Task: estimate the r2SCAN result for a Zn atom (bonded to 3 O; 3.90 Å from the defect) at an O vacancy holding one H (charge -1; as H on metal; the missing O was bonded to 2 In and 1 Ga; nearest metals Ga at 1.8 Å, In at 2.2 Å, Zn at 2.7 Å, Ga at 3.0 Å and In at 3.2 Å) in reduced-density amorphous InGaZnO4 (ρ = 4.75 g cm⁻³) (remark: not checked against measurements; a learned potential made the glass; it may ionize in a larger cell; metals trap two of the electrons, and in HSE06 such forms are almost never as stable as charge +1; without the cell's charged background, about 0.2 eV higher per unit of positive charge; with the core hole its sign may differ).
Answer: Zn 1s binding energy shift in the initial-state approximation, relative to the Zn mean in the pristine film 0.54 eV and ΔEB(Zn 1s, initial state) with respect to the same site in the defect-free cell 0.03 eV